Calculated properties

At the vdW-DF-cx level, a (100)-oriented surface of AlGa$_2$N$_2$As [Imm2] (6.8 Å film) shows an electron work function of 4.00 eV.

According to DFT-HSE06, a neutral tin-on-germanium antisite defect (next to 4 Si) in Si$_3$Ge$_2$Sn [Pmm2] (24-atom cell) has a theoretical largest spacing between adjacent energy levels near the Fermi level of 0.534 eV and a theoretical E$_{LUMO}$ − E$_{HOMO}$ of 0.534 eV.

According to DFT-HSE06, Sb$_2$ScAlO$_6$ [R3m] has a theoretical VBM–CBM gap of 4.44 eV.

According to DFT-r2SCAN, a (100)-oriented surface of Al$_2$InZn$_2$ [I4/mmm] (5.9 Å film) has an electron work function of 4.41 eV.

At the DFT-PBEsol level, the (001) surface of PuSi [Pnma] (5.6 Å film) shows an electron work function of 3.41 eV.

At the r2SCAN+SOC level, Rh$_6$Ti$_9$Ta [P4/mmm] (middle pair) shows a density of electronic states g(E) within roughly 0.4 eV on either side of the Fermi level of 0.831 states/eV per atom.

At the DFT-HSE06 level, a neutral Al-on-Sc antisite in ScAg3Al2 [P63/mmc] (36-atom cell) shows a density of electronic states g(E) within roughly 0.4 eV on either side of the Fermi level of 0.347 states/eV per atom.

According to DFT-PBEsol, Ag$_2$CaTeSe$_4$ [Imma] has a density of electronic states g(E) within roughly 0.4 eV on either side of the Fermi level of 0.422 states/eV per atom.

According to DFT-PBEsol, GaRbF$_3$ [P$\bar{1}$] has a θ$_D$ from elastic constants of 195.7 K.

According to DFT-PBEsol, Sc4IrCoNi2 [R-3m] (remark: without LO-TO splitting) has a highest optical phonon frequency at Γ of 279 1/cm.

At the PET-OMat-S (machine-learned potential) level, NiCo$_3$Zr$_4$Si$_4$ [Pm] shows a shear sound speed (polycrystalline) of 3.635 km/s and a θ$_D$ from elastic constants of 489.3 K.

At the DFT-r2SCAN level, V$_2$CuO$_6$ [P$\bar{1}$] (remark: doubtful: it includes the strain energy of another functional's geometry) shows a ΔE$_f$ of -2.08 eV/atom.

According to DFT-PBEsol, AlRhRuNb [P4mm] has a θ$_D$ from elastic constants of 432.0 K.

According to MS1, Sn$_3$CeS$_8$ [Pm$\bar{3}$m] has a cell volume per atom of 22.7 Å^3/atom.

At the DFT-HSE06 level, the (010) surface of Sc4BBrCl4 [C2/m] (3.6 Å film) shows a theoretical smallest direct gap of 0.977 eV.

At the PBEsol+DMFT level, ZnCrZr$_2$ [P4/mmm] shows a maximum long-time d-shell magnetic moment in the paramagnetic phase of 0.806 Bohr magnetons and a largest instantaneous d-shell moment m$_{inst}$ of 2.113 Bohr magnetons.